First-principles data

Crystal; Case; Theory; Remark; Result
a-InGaZnO (In:Ga:Zn = 2:1:1); "O atom (neighbours Ga at 1.85 Å (which has 3 O), Ga at 1.87 Å (4 O), In at 2.45 Å (5 O); 2.32 Å from the defect) at an O vacancy holding one H (charge 0; as H on metal; the missing O was bonded to 3 In and 1 Ga; nearest metals In at 1.8 Å, In at 2.4 Å, Ga at 2.5 Å, In at 3.5 Å and In at 3.6 Å)"; LAK on r2SCAN geometries; "a learned potential made the glass; this form is never the stable one in HSE06"; "s-like net spin within the atom's PAW radius 0.004 electrons; p-electron spin moment of the atom within its PAW sphere 0.077 electrons"
amorphous In-Zn oxide (In:Zn = 2:1); "H atom (neighbours Zn at 1.70 Å (which has 4 O), Zn at 1.82 Å (4 O), In at 2.33 Å (4 O); nearest O at 2.59 and 2.76 Å) at an O vacancy holding one H (charge 0; as H on metal; the missing O was bonded to 2 In and 1 Zn; nearest metals In at 2.0 Å, In at 2.0 Å, Zn at 3.0 Å, Zn at 3.3 Å and In at 3.7 Å)"; HSE06 on r2SCAN geometries; "a learned potential made the glass; it may ionize in a larger cell; this form is never the stable one in HSE06"; s-like net spin within the atom's PAW radius 0.010 electrons
a-InGaZnO4 at a low density of 4.75 g/cm³; "In atom (neighbours O at 2.04, 2.09, 2.13, 2.19 and 2.22 Å; nearest metal Ga at 2.95 Å; 4.76 Å from the defect) at an O vacancy (charge +1; the missing O was bonded to 3 In; nearest metals In at 2.2 Å, In at 2.3 Å, In at 3.0 Å, Zn at 3.2 Å and In at 3.7 Å)"; HSE06 on r2SCAN geometries; "a learned potential made the glass; this form is never the stable one in HSE06"; "s-like net spin within the atom's PAW radius 0.007 electrons; p-electron spin moment of the atom within its PAW sphere 0.002 electrons; d spin density integrated over the atom's PAW sphere 0.000 electrons"
gallium zinc oxide (amorphous, 2 Ga per 1 Zn); "Ga atom (neighbours O at 1.80, 1.80 and 1.92 Å; nearest metal Ga at 2.80 Å; 1.65 Å from the defect) with the most spin in its sphere at an O vacancy holding one H (charge 0; as H on metal; the missing O was bonded to 2 Ga and 1 Zn; nearest metals Ga at 1.6 Å, Ga at 1.8 Å, Zn at 2.1 Å, Ga at 3.2 Å and Ga at 3.3 Å)"; r²SCAN; "a learned potential made the glass; this form is never the stable one in HSE06"; "s-like net spin within the atom's PAW radius 0.055 electrons; p-electron spin moment of the atom within its PAW sphere 0.093 electrons; d spin density integrated over the atom's PAW sphere 0.015 electrons"